Simulation summary

Task: estimate the r²SCAN+rVV10 result for a vacuum-separated HfO₂ (101) slab containing 8 cation planes and constructed from the non-centrosymmetric orthorhombic structure (space group Pca2_1) (P along c, adsorption of 1 OH⁻ on the P+ surface and 1 H⁺ on the P− surface per 36 Å²) (remark: not checked against measurements).
Answer: interlayer separation Δz between cation planes 1 and 2 (plane 1 at the positive polar surface) 1.639 angstrom, interlayer separation Δz between cation planes 2 and 3 (plane 1 at the positive polar surface) 1.837 angstrom, interlayer separation Δz between cation planes 3 and 4 (plane 1 at the positive polar surface) 1.816 angstrom, interlayer separation Δz between cation planes 4 and 5 (plane 1 at the positive polar surface) 1.820 angstrom, interlayer separation Δz between cation planes 5 and 6 (plane 1 at the positive polar surface) 1.781 angstrom and interlayer separation Δz between cation planes 6 and 7 (plane 1 at the positive polar surface) 1.912 angstrom

Q: What does r²SCAN+rVV10 give for a vacuum-separated Hf₀.₅Zr₀.₅O₂ (001) slab containing 8 cation planes and constructed from the non-centrosymmetric orthorhombic structure (space group Pca2_1) (bulk Ps along c, interleaved Hf and Zr atomic layers, nothing adsorbed, faces named from the direction of Ps as cut) (remark: not checked against measurements; the film left that phase as it relaxed, and what it became depends on the search)?
A: The interlayer separation Δz between cation planes 1 and 2 (plane 1 at the positive polar surface) is 2.724 angstrom, the interlayer separation Δz between cation planes 2 and 3 (plane 1 at the positive polar surface) is 2.631 angstrom, the interlayer separation Δz between cation planes 3 and 4 (plane 1 at the positive polar surface) is 2.645 angstrom, the interlayer separation Δz between cation planes 4 and 5 (plane 1 at the positive polar surface) is 2.641 angstrom, the interlayer separation Δz between cation planes 5 and 6 (plane 1 at the positive polar surface) is 2.646 angstrom and the interlayer separation Δz between cation planes 6 and 7 (plane 1 at the positive polar surface) is 2.632 angstrom.

Task: estimate the r²SCAN+rVV10 result for a vacuum-separated ZrO₂ (111) slab containing 5 cation planes and constructed from the non-centrosymmetric orthorhombic structure (space group Pca2_1) (biaxially strained by +3%, positive and negative faces capped with OH⁻ and H⁺ respectively, 1 of each per 49 Å² cell, polar axis [001]) (remark: not checked against measurements).
Answer: interlayer separation Δz between cation planes 1 and 2 (plane 1 at the positive polar surface) 2.883 angstrom, interlayer separation Δz between cation planes 2 and 3 (plane 1 at the positive polar surface) 2.889 angstrom, interlayer separation Δz between cation planes 3 and 4 (plane 1 at the positive polar surface) 2.893 angstrom and interlayer separation Δz between cation planes 4 and 5 (plane 1 at the positive polar surface) 2.880 angstrom